Zn2STe (Cm), Se substituting for Te (site 2 of 3), 1 in 9 / GGA-PBEsol / computed widest band gap in the vicinity of the Fermi level: 0.307 eV / computed gap between the highest occupied and lowest unoccupied levels: 0.307 eV [experiment: undoped ZnS0.5Te0.5 (alloy): band gap = 2.36 eV]
tetragonal Zr₂RuZn (No. 123), Pt replacing Ru, 1 in 8 / PET-OMat-S (machine-learned potential) / energy of substitution: -0.64 eV
Mg2Cd2TeSe3 (C2) / GGA-PBEsol / bulk elastic modulus: 46 GPa
monoclinic Ag₂HgSnS₂Se₂ (No. 5), Te replacing Se, 1 in 8 / r²SCAN / energy of substitution: 0.31 eV
Ti₂ZnN MAX phase, Si replacing Zn, 25% Si / TM / DOS within ~0.4 eV of EF: 0.513 states/eV per atom
LaBi₃, (100) surface slab, about 9 Å thick ({110} on the underlying tetragonal axes), with Mg for the outermost Bi / HSE / DOS within ~0.2 eV of EF: 0.471 states/eV per atom
Fe5PtPdNi3 (P4mm), (110) surface, 5.5 Å film / r²SCAN / DOS within ~0.2 eV of EF: 0.843 states/eV per atom / largest local spin magnetic moment μ_spin: 3.343 Bohr magnetons
A15 V₃Au, Pd replacing Au, 1 in 8 / r²SCAN / unit-cell parameter a: 4.840 angstrom / doped-site bond distance d_avg, averaged over the 12 nearest neighbours: 2.682 angstrom / ΔV_atom/V_atom: -0.016 %
NbSi7C8 (P-4m2), In substituting for Si (site 3 of 3), 1 in 14 / GFN1-xTB (tight binding) / DOS within ~0.4 eV of EF: 0.334 states/eV per atom
Nb5Mn4Ru (P4/mmm) / GGA-PBEsol / bulk elastic modulus: 244 GPa
rhombohedral IrRhNi₂Al₄(11-20) surface (No. 166), 4.2 Å film / GGA-PBEsol / work function φ: 4.86 eV
monoclinic SrPd₂Ga (No. 12), Zn replacing Ga (site 2 of 2), 1 in 9 / r2SCAN+SOC / DOS within ~0.4 eV of EF: 0.377 states/eV per atom
orthorhombic PtAl₃ (No. 63), neutral Al vacancy (3-fold site), 32-atom cell / r²SCAN (remark: doubtful: a label or description may not fit the structure that was computed) / mean outward NN displacement Δr around the defect: 0.112 angstrom
CaTlSCl (R3m), sheet, 1 layer / TASK / electron band mass: 0.96 m0
AcFBrI, sheet / HISS / computed widest band gap in the vicinity of the Fermi level: 5.088 eV / computed gap between the highest occupied and lowest unoccupied levels: 5.088 eV
tetragonal Ru₂Co₁₁NiZn₂ (No. 139) / MACE-MPA-0 (machine-learned potential) / transverse elastic wave velocity in the polycrystal: 3.065 km s⁻¹ / Debye temperature ΘD from the average sound velocity: 448.4 K
BaSnNb2O8 (C2/m) / MACE-MPA-0 (machine-learned potential) / E_f: -2.58 eV/atom
ZrVB4 (P6/mmm), Hf substituting for Zr, 1 in 4 / revTPSS / DOS within ~0.4 eV of EF: 0.337 states/eV per atom
Y2Se2Te (Immm), (010) surface, 8.4 Å film / HSE / mean NN distance: 2.831 angstrom / slab thickness between the outermost nuclei: 6.814 angstrom / shortest interatomic distance: 2.722 angstrom
Ti5Si3 (P63/mcm), Na substituting for Ti (15-fold site), 1 in 20 / v2-sregTM / DOS within ~0.4 eV of EF: 0.681 states/eV per atom
rhombohedral Nb₂VWC₃(11-20) surface (No. 160), 4.6 Å film / GGA-PBEsol / work function φ: 3.97 eV
rhombohedral InGaSTe (No. 160), 2D sheet, 3 layers / r2SCAN+D3(BJ)-ATM+SOC / electron band mass: 0.20 m0
monoclinic Al₅P₄Sb (No. 8) / r²SCAN (remark: doubtful) / electron band mass: 0.33 m0
rhombohedral VCo₃(0001) surface (No. 166), 13.9 Å film / r²SCAN (remark: doubtful) / work function φ: 5.02 eV
orthorhombic Sc₂NiPtSe₇ (No. 74) / r²SCAN / crystal density: 6.324 g cm⁻³ / mean NN distance: 2.486 angstrom / unit-cell parameter a: 8.659 angstrom / cell parameter along the b axis: 8.808 angstrom / unit-cell parameter c: 12.35 angstrom / avg. distance from Ni to its 6 NNs: 2.404 angstrom
orthorhombic La₃SbO₇ (No. 63), neutral native O interstitial, 44-atom cell / GGA-PBEsol / computed widest band gap in the vicinity of the Fermi level: 2.816 eV / computed gap between the highest occupied and lowest unoccupied levels: 2.816 eV
tetragonal V₈Co(110) surface (No. 139), 12.3 Å film / GGA-PBEsol / DOS within ~0.2 eV of EF: 1.162 states/eV per atom
V₄N₃, (100) surface slab, about 8 Å thick, with Nb for the outermost V / GGA-PBEsol / work function φ: 3.93 eV
tetragonal TaAg₈ (No. 139) / PET-OMAD-S (machine-learned potential) / mean atomic volume: 16.7 Å3/atom
triclinic KNa₂YBr₃Cl₃ (No. 1) / HSE / avg. distance from Br to its 4 NNs: 3.015 angstrom
triclinic RhSi₃As₂ (No. 1), Pt replacing Rh (site 2 of 2), 1 in 6 / r²SCAN / unit-cell parameter a: 5.212 angstrom / cell parameter along the b axis: 5.695 angstrom / unit-cell parameter c: 7.843 angstrom / doped-site bond distance d_avg, averaged over the 6 nearest neighbours: 2.479 angstrom / ΔV_atom/V_atom: 0.832 %
A15 Mo3Sn (Pm-3n) / LDA (VWN) / DOS within ~0.4 eV of EF: 0.593 states/eV per atom